Simulation summary

HSE06 ΔSCF on r²SCAN+rVV10 geometries run on La2O3(0001) (hexagonal, hydroxylated, 10.0 OH/nm²), surface O atom (bonded to H and 2 La, and to Al of the adsorbate; 0.2 Å above the adsorbate-free surface's top heavy atom) beside the adsorbed product of the step O-AlMeCl* + H2O → O-AlCl(OH)* + CH4 (earlier: AlMe2Cl monomer binds at O-H and loses Me as CH4), coverage 0.83 per nm² (remark: its lab check passed, but had no case like this; one of several forms of this termination; the surface is metastable, as it has a lower form; the product may have lower forms; a little less sure, as it converged slowly) finished: core-level O 1s binding energy (from the vacuum level of the adsorbate-free surface, calibrated to one measured line) = 535.71 eV
PBEsol ΔSCF on r²SCAN+rVV10 geometries run on TiO2(001) (anatase, hydroxylated, terminal OH at 4.7 nm⁻²), surface O atom (bonded to Ti; accepting an H bond from N, accepting an H bond from O; 0.2 Å below the adsorbate-free surface's top heavy atom) beside reacted NEt3 (turned into C6H16N (with H from the slab, with no bond to the surface)), coverage 0.78 per nm² (remark: the real surface's full reconstruction is left out; other products may be lower) finished: core-level O 1s binding energy (from the vacuum level of the adsorbate-free surface, calibrated to one measured line) = 535.36 eV, core-level O 1s binding-energy shift (relative to the substrate's own line) = -0.33 eV
HSE06 ΔSCF on r²SCAN+rVV10 geometries run on (2×1)-reconstructed Ge(100) surface with one Ge–SH and one Ge–H per dimer, all Ge–SH on the same side of the row, O atom (in ClMoO2; bonded to Mo; one of 2 alike) of the adsorbed product of the step S-H* + MoO2Cl2 → S-MoO2Cl* + HCl, coverage 0.78 per nm² (remark: its lab check passed, but had no case like this; the product may have lower forms; less sure, as electrons probably drifted into a level that the hole pulls down) finished: core-level O 1s binding energy (from the vacuum level of the adsorbate-free surface, calibrated to one measured line) = 535.61 eV
RPBE ΔSCF on r²SCAN+rVV10 geometries run on pristine Rh(111), O atom (in C3NiO3; bonded to C; O-C 1.17 Å; one of 2 alike) of the adsorbed product of the step Ni(CO)4 → Ni(CO)3* + CO*, coverage 1.01 per nm² (remark: its lab check passed, but had no case like this; the product may have lower forms) finished: core-level O 1s binding energy (from the Fermi level, calibrated to one measured line) = 531.22 eV
PBEsol ΔSCF on r²SCAN+rVV10 geometries run on OH-terminated 4H-SiC(0001) (one OH per surface Si atom), surface O atom (bonded to H and Si, and to Al of the adsorbate; donating an H bond to O; 0.1 Å above the adsorbate-free surface's top heavy atom) beside intact adsorbed AlMe3, coverage 1.02 per nm² (remark: its lab check passed, but had no case like this; an idealized termination) finished: core-level O 1s binding energy (from the vacuum level of the adsorbate-free surface, calibrated to one measured line) = 537.22 eV
HSE06 ΔSCF on r²SCAN+rVV10 geometries run on clean monoclinic ZrO2(-111) surface, surface O atom (bonded to 3 Zr, and to Zr of the adsorbate; 0.4 Å below the adsorbate-free surface's top heavy atom) beside intact adsorbed Zr(NEtMe)4, coverage 0.75 per nm² (remark: its lab check passed, but had no case like this) finished: core-level O 1s binding energy (from the vacuum level of the adsorbate-free surface, calibrated to one measured line) = 534.94 eV, core-level O 1s binding-energy shift (relative to the substrate's own line) = -0.24 eV
r²SCAN ΔSCF run on Mo(110)/monoclinic HfO2(010)/Mo(110) stack, O atom (bonded to 3 Hf at 2.06 to 2.08 Å; 2.5 Å from the defect's centre; 3.5 Å into the monoclinic HfO2(010) from the electrode's outer plane) at an O vacancy (4.0 Å into the monoclinic HfO2(010) from the electrode's outer plane) in a stack (remark: atoms' shifts narrowly missed their lab check; one small model of the interface; the oxide's binding energies are probably too high) finished: core-level O 1s binding energy (from the Fermi level, calibrated to one measured line) = 530.92 eV
HSE06 ΔSCF on r²SCAN+rVV10 geometries run on hydroxylated (-111) surface of monoclinic HfO2 (2.3 terminal OH/nm², 2.3 bridging OH/nm², 2.3 H2O/nm²), surface O atom (bonded to H and Hf, and to Hf of the adsorbate; donating an H bond to O; 0.3 Å below the adsorbate-free surface's top heavy atom; one of 2 alike) beside reacted Hf(NEtMe)4 (turned into C12H33HfN4 (with H from the slab, on Hf and O)), coverage 0.76 per nm² (remark: its lab check passed, but had no case like this; other products may be lower) finished: core-level O 1s binding energy (from the vacuum level of the adsorbate-free surface, calibrated to one measured line) = 535.73 eV, core-level O 1s binding-energy shift (relative to the substrate's own line) = 1.01 eV
HSE06 ΔSCF on r²SCAN+rVV10 geometries run on non-crystalline Al2O3 carrying 7.2 OH per nm² of surface, surface O atom (bonded to H and Al, and to Zr of the adsorbate; 0.5 Å below the adsorbate-free surface's top heavy atom) beside reacted Zr(NEtMe)4 (turned into C12H33N4Zr (with H from the slab, on O)), coverage 0.45 per nm² (remark: its lab check passed, but had no case like this; one small patch, and a learned potential made the glass; the surface is metastable, as it has a lower form; other products may be lower) finished: core-level O 1s binding energy (from the vacuum level of the adsorbate-free surface, calibrated to one measured line) = 536.92 eV, core-level O 1s binding-energy shift (relative to the substrate's own line) = 0.93 eV
PBEsol ΔSCF on r²SCAN+rVV10 geometries run on pristine Pt(111), O atom (bonded to C; O-C 1.14 Å; one of 3 alike) of intact adsorbed Mo(CO)6, coverage 0.94 per nm² (remark: its lab check passed, but had no case like this; at best metastable, as a reacted form is lower; a charge-transfer final state, so the main line may lie higher) finished: core-level O 1s binding energy (from the Fermi level, calibrated to one measured line) = 532.36 eV
PBEsol ΔSCF on r²SCAN+rVV10 geometries run on (101) face of alpha-cristobalite SiO2 carrying 4.9 hydroxyls per square nanometre as single silanols, surface O atom (bonded to H and Si, and to Sr of the adsorbate; 0.4 Å below the adsorbate-free surface's top heavy atom) beside intact adsorbed Sr(C5Me5)2, coverage 0.61 per nm² (remark: its lab check passed, but had no case like this; at best metastable, as a reacted form is lower) finished: core-level O 1s binding energy (from the vacuum level of the adsorbate-free surface, calibrated to one measured line) = 537.20 eV, core-level O 1s binding-energy shift (relative to the substrate's own line) = -0.74 eV
r²SCAN ΔSCF on r²SCAN+rVV10 geometries run on non-crystalline InGaZnO4 carrying 6.9 OH per nm² of surface, O atom (in a molecule with no bond to the surface; bonded to C; one of 2 alike) of intact adsorbed CoCp(CO)2, coverage 0.86 per nm² (remark: its lab check passed, but had no case like this; one small patch, and a learned potential made the glass; the surface is metastable, as it has a lower form) finished: core-level O 1s binding energy (from the vacuum level of the adsorbate-free surface, calibrated to one measured line) = 538.65 eV, core-level O 1s binding-energy shift (relative to the substrate's own line) = 4.10 eV, initial-state part of the O 1s shift (relative to the substrate's own line) = 3.02 eV, final-state (screening) part of the O 1s shift (relative to the substrate's own line) = 1.08 eV
PBEsol ΔSCF on r²SCAN+rVV10 geometries run on Si(100)-(2×1), with one OH and one H on each dimer, and every OH on the same side of the row, surface O atom (bonded to Si, and to Si of the adsorbate; level with the adsorbate-free surface's top heavy atom; one of 2 alike) beside the adsorbed product of the step O-H* + O-Si(SiCl3)Cl2* → (O)2Si(SiCl3)Cl* + HCl (earlier: Si2Cl6 binds at O-H and loses Cl as HCl; SiCl3 = trichlorosilyl), coverage 0.85 per nm² (remark: its lab check passed, but had no case like this; the surface is metastable, as it has a lower form; the product may have lower forms) finished: core-level O 1s binding energy (from the vacuum level of the adsorbate-free surface, calibrated to one measured line) = 536.15 eV
PBEsol ΔSCF on r²SCAN geometries run on W(001)/orthorhombic Hf0.5Zr0.5O2/W(001) stack, O atom (bonded to 1 Hf at 2.06 Å, 2 Zr at 2.20 to 2.21 Å and 1 La at 2.59 Å; bonded to the added La; 3.7 Å into the orthorhombic Hf0.5Zr0.5O2 from the electrode's outer plane that the polarization points towards) at La on Hf's site (2.4 Å into the orthorhombic Hf0.5Zr0.5O2 from the electrode's outer plane that the polarization points towards) in a stack (remark: atoms' shifts narrowly missed their lab check; one small model of the interface; the oxide's binding energies are probably too high) finished: core-level O 1s binding energy (from the Fermi level, calibrated to one measured line) = 531.11 eV
PBEsol ΔSCF on r²SCAN+rVV10 geometries run on bixbyite In2O3 exposing an adsorbate-free (111) plane, surface O atom (bonded to 3 In, and to Ti of the adsorbate; 0.5 Å below the adsorbate-free surface's top heavy atom; O-In 2.13 to 2.22 Å, O-adsorbate Ti 2.46 Å) beside reacted TiCl4 (split into Cl3Ti (on In and O) and Cl (on In)), coverage 0.56 per nm² (remark: its lab check passed, but had no case like this; other products may be lower) finished: core-level O 1s binding energy (from the vacuum level of the adsorbate-free surface, calibrated to one measured line) = 535.14 eV, core-level O 1s binding-energy shift (relative to the substrate's own line) = 0.03 eV
PBEsol ΔSCF on r²SCAN+rVV10 geometries run on Ir(111), with a quarter layer of O in fcc hollows (2×2), surface O atom (bonded to 3 Ir, and to Al of the adsorbate; 0.1 Å above the adsorbate-free surface's top heavy atom) beside intact adsorbed AlMeCl2, coverage 0.98 per nm² (remark: its lab check passed, but had no case like this; at best metastable, as a reacted form is lower) finished: core-level O 1s binding energy (from the Fermi level, calibrated to one measured line) = 530.79 eV